crystal	system	theory	remark	result
rutile GeO$_2$, clean (110) surface	ordered monolayer of the carboxylic acid C19H38O2 (R-COOH → RCOO* + H*, R = octadecyl, H* on a surface anion), 4.2 molecules/nm², 3 per cell	BEEF-vdW on rev-vdW-DF2 geometries	not checked against measurements; sensitive to the slab's thickness	reaction energy per molecule (from the uncoated surface and the gas, negative if favourable) -2.32 eV
pristine Al(111)	surface Al atom (bonded to 7 Al, and to C of the adsorbate; 0.2 Å above the adsorbate-free surface's top heavy atom) beside intact adsorbed CO2, coverage = 0.91/nm2	r2SCAN ΔSCF on r2SCAN+rVV10 geometries	its lab check passed, but had no case like this; at best metastable, as a reacted form is lower	core-level Al 2p3/2 binding energy (from the Fermi level, calibrated to one measured line) 72.64 eV; core-level Al 2p3/2 binding-energy shift (relative to the substrate's own line) -0.01 eV; initial-state part of the Al 2p3/2 shift (relative to the substrate's own line) -0.05 eV; final-state (screening) part of the Al 2p3/2 shift (relative to the substrate's own line) 0.04 eV
bare Ir(111) surface	band of the twist of CH2 bonded to C and Ir (mixed with the wag of CH2 bonded to C and Ir; wag of CH2 bonded to two C; one mode per cell) at the reacting site after the step Ru(EtCp)2 → C14H17Ru* + H* (Ru(EtCp)2 dissociates at a C-H bond of an ethyl's CH3), in-plane cell area of 1.0 nm²	r2SCAN+rVV10	not checked against measurements; the product may have lower forms	infrared intensity (per cell, field normal to the surface) 0.4 km/mol
cubic diamond (C)	cobalt on a lattice site, charge -1, spin 1, about C3v symmetry, nucleus: C with 4 C at 1.52 to 1.55 Å, 3.91 Å from the atom with the most spin, mean of 6 alike	DD-PBE0 on HSE06 geometries	-	isotropic ¹³C hyperfine coupling a 12.1 MHz; axial ¹³C hyperfine coupling b (A∥ = a + 2b) 1.25 MHz; net spin on the atom (in its Voronoi cell) 0.019 electrons